Computed values

cubic diamond (C), vanadium substitutional by r2SCAN → number of unpaired spins in charge state +1 0.0, number of unpaired spins in charge state 0 1, number of unpaired spins in charge state -1 2, μ_V in the PAW sphere at defect charge state q = 0 0.90 μB, μ_V in the PAW sphere at defect charge state q = -1 1.69 μB
4H-SiC [P63mc], substitutional Pd on the C site, site 2b, first coordination shell 4 × Si, average site–Si distance 1.88 Å by r2SCAN → number of unpaired spins in charge state +2 0.0, number of unpaired spins in charge state +1 1, number of unpaired spins in charge state 0 0.0, μ_Pd in the PAW sphere at defect charge state q = +1 0.04 μB
A-type La2O3, substitutional C on the O site, at the 1a Wyckoff position with 6 La + 6 O neighbours, average distance 2.94 Å by r2SCAN (remark: the spin is unsure) → number of unpaired spins in charge state +6 0.0, number of unpaired spins in charge state +4 0.0, number of unpaired spins in charge state +2 2, number of unpaired spins in charge state 0 2, number of unpaired spins in charge state -1 1, number of unpaired spins in charge state -2 0.0
alpha-Al2O3 [R-3c], Sb on Al's site by r2SCAN → number of unpaired spins in charge state +2 0.0, number of unpaired spins in charge state 0 0.0, number of unpaired spins in charge state -1 1, number of unpaired spins in charge state -2 0.0, number of unpaired spins in charge state -4 0.0, μ_Sb in the PAW sphere at defect charge state q = -1 0.40 μB